Calculated properties

| crystal | symmetry | system | theory | remark | result |
|---|---|---|---|---|---|
| BAs | F-43m | S on As's site at the coherent twin boundary on (111), rotation-type twin, total supercell charge +1 | r2SCAN (VASP) | not checked against measurements; uncertain by about 0.005 eV from the potential step across the fault | segregation energy (on the site nearest the fault plane, negative if bound, from the side of the polar fault on which the guest's energy is lower) 0.049 eV; segregation energy (on the lowest site near the fault, negative if bound, from the side of the polar fault on which the guest's energy is lower) -0.002 eV |
| Ru | Fm-3m | Mn on Ru's site at the intrinsic stacking fault on (111) | PBEsol on r2SCAN geometries | not checked against measurements; this method finds another magnetic state | segregation energy (on the site nearest the fault plane, negative if bound) -0.028 eV; segregation energy (on the lowest site near the fault, negative if bound) -0.024 eV |